* SrCu2Sb2 (100) (P4/nmm, No. 129), 6.8 Å thick film: PBEsol surface energy γ 0.70 J/m²
* NbW (100) (Cmmm, No. 65), 11.2 Å thick film: MACE-MPA-0 (machine-learned potential) surface energy γ 2.98 J/m²
* LiCuCl2 (11-20) (P3m1, No. 156), 5.8 Å thick film: PBE surface energy γ 0.08 J/m²
* MgSnN2 (11-20) (P-6m2, No. 187), 3.7 Å thick film: LDA (remark: doubtful: it includes the strain energy of another functional's geometry) surface energy γ 1.28 J/m²
* perovskite CaTiO3 (001) (Pnma, No. 62), 5.3 Å thick film: r2SCAN (remark: doubtful: it includes the strain energy of another functional's geometry) surface energy γ 1.09 J/m²
* B20 CoSi (P213), (001) surface, 4.4 Å film: PBEsol (remark: doubtful: it includes the strain energy of another functional's geometry) surface energy γ 2.38 J/m²
* TiSi (010) (Cmmm, No. 65), 8.4 Å thick film: SevenNet-l3i5 (machine-learned potential) surface energy γ 1.23 J/m²
* BaMg2 (P63/mmc), (10-10) surface, 5.7 Å film: SevenNet-0 (machine-learned potential) surface energy γ 0.22 J/m²
* Al4PAs2Sb (11-20) (P3m1, No. 156), 4.1 Å thick film: PET-MAD-S 1.6 (machine-learned potential) surface energy γ 0.58 J/m²
* ScInF6 (10-10) (R-3, No. 148), 8.1 Å thick film: PET-OMAD-S (machine-learned potential) (remark: doubtful: the cells may differ in a second way, such as a distortion that only some of them made, so their differences needn't come from the stated change) surface energy γ 0.77 J/m²
* L12 Ni3Fe (111) (Pm-3m, No. 221), 4.0 Å thick film: CHGNet 0.3.0 (machine-learned potential) surface energy γ 1.50 J/m²
* In2Al2BAs5 (010) (Cm, No. 8), 7.9 Å thick film: PET-MAD-S 1.6+D3(BJ) (machine-learned potential) surface energy γ 0.75 J/m²
* MnFeNi (P3m1), (11-20) surface, 3.6 Å film: SevenNet-l3i5 (machine-learned potential) surface energy γ 2.20 J/m²
* In2GaAs3 (100) (I-4m2, No. 119), 6.3 Å thick film: optB88-vdW (remark: doubtful: it includes the strain energy of another functional's geometry) surface energy γ 0.65 J/m²
* NiAg (Pm-3m), (110) surface, 12.7 Å film: EAM (force field) surface energy γ 1.05 J/m²
* bcc Nb (110), 9.2 Å thick film: ADP (force field) surface energy γ 1.60 J/m²; vs lab value: Nb (Im-3m): mean surface energy = 2.1 J/m² (high temperature, printed temperature unit doubtful)